First-principles data

At the r²SCAN level, SrMg2AsBi [P3m1] shows a formation energy from the elements of -0.93 eV per atom.